Calculated properties

[r2SCAN ΔSCF] a-InGaZnO4 (low density, 4.75 g/cc), O atom (neighbours Zn at 1.87 Å (which has 3 O), In at 2.09 Å (5 O), In at 2.10 Å (5 O)), undefected host, quenched structure no. 4 (remark: not checked against measurements; a learned potential made the glass): O 1s core-level binding energy shift relative to the O average in the defect-free film = -0.09 eV
[HSE06 ΔSCF on r2SCAN+rVV10 geometries] α-cristobalite SiO2(101) with 2.4 OSiMe3 and 2.4 OH per nm², O atom (in a molecule with no bond to the surface; bonded to C; accepting 2 H bonds from O) of intact adsorbed acetylacetone (enol), coverage 0.61 per nm² (remark: not checked against measurements; one of several forms of this termination; at best metastable, as a reacted form is lower): O 1s BE shift (ref. C-bonded O in Hacac gas) = -0.31 eV
[PBEsol ΔSCF on r2SCAN+rVV10 geometries] Si(100)(2×1) with 0.5 ML OH and 0.5 ML H paired on each dimer, with OH confined to one side of the row, O atom (in MoO2; bonded to Mo; one of 2 alike) of the adsorbed product of the step O-H* + O-MoO2Cl* → (O)2MoO2* + HCl (earlier: MoO2Cl2 binds at O-H and loses Cl as HCl), coverage 0.85 × 10¹⁴ cm⁻² (remark: not checked against measurements; the product may have lower forms; less sure, as electrons probably drifted into a level that the hole pulls down): O 1s CLS vs. Mo-bonded O in gas-phase MoO2Cl2 = -3.28 eV
[r2SCAN ΔSCF] amorphous InGaO_x (In/Ga = 3/1), O atom (of those within 4 Å) whose 1s level changes most at an O vacancy holding two H (charge 0) (remark: not checked against measurements; a learned potential made the glass): O 1s ⟨ΔE_b⟩ over 4 sites (zero at the mean O binding energy of the film without defects) = -0.13 eV, minimum ΔE_B(O 1s) over 4 sites, referenced to the mean for O in the defect-free film = -0.43 eV, O 1s core-level shift (CLS) from the mean O 1s BE of the defect-free film, maximum across 4 sites = 0.23 eV, intersite spread in the chemical shift of the O 1s photoelectron binding energy (1σ, 4 sites) = 0.27 eV
[HSE06 ΔSCF] monoclinic HfO2(001) film on an amorphous SiO2 substrate, O atom (bonded to 1 Si at 1.67 Å and 2 Hf at 2.10 to 2.11 Å; 2.3 Å from the defect's centre; 0.3 Å into the monoclinic HfO2 from the interface) at an O vacancy (charge +1; spin moment 1 μB; 2.6 Å into the monoclinic HfO2 from the interface) in a stack (remark: atoms' shifts narrowly missed their lab check; one small model of the interface; the mean of any spin-split line): ΔE_B(O 1s) relative to the same atom in the defect-free system = 0.67 eV
[HSE06 ΔSCF on r2SCAN geometries] amorphous InGaO_x (In/Ga = 1/5), O atom (neighbours Ga at 1.87 Å (which has 4 O), Ga at 1.93 Å (4 O), Ga at 2.01 Å (4 O); 1.69 Å from the defect) at an O vacancy (charge +2; the missing O was bonded to 3 Ga; nearest metals Ga at 1.7 Å, Ga at 2.1 Å, Ga at 2.2 Å, Ga at 2.4 Å and Ga at 3.2 Å) (remark: not checked against measurements; a learned potential made the glass; without the cell's charged background, about 0.2 eV higher per unit of positive charge): O 1s core-level binding energy shift relative to the O average in the defect-free film = 1.01 eV
[PBEsol ΔSCF on r2SCAN+rVV10 geometries] hydroxylated wurtzite ZnO(0001), with 5.6 bridging OH per nm², O atom (in C2H5O3Zn; bonded to O and C) of the adsorbed product of the step O-ZnEt* + O3 → O-Zn(CH2CH2-OOOH)* (earlier: ZnEt2 binds at O-H and loses Et as C2H6), coverage 0.92 per nm² (remark: not checked against measurements; the slab has an unscreened polarization field; the product may have lower forms; less sure, as electrons probably drifted into a level that the hole pulls down): O 1s core-electron binding energy shift (ΔCEBE) relative to O bound to O in an isolated O3 molecule = -4.65 eV
[r2SCAN ΔSCF on r2SCAN+rVV10 geometries] bare (-111) surface of monoclinic HfO2, O atom (bonded to H and C, and to Hf of the surface; donating an H bond to O) of intact adsorbed MeOH, coverage 0.76 × 10¹⁴ cm⁻² (remark: not checked against measurements): O 1s XPS chemical shift referenced to gaseous methanol (O bonded to H and C) = -1.21 eV, initial-state part of the O 1s shift (relative to O bonded to H and C in gaseous MeOH) = 1.15 eV, final-state (screening) part of the O 1s shift (relative to O bonded to H and C in gaseous MeOH) = -2.36 eV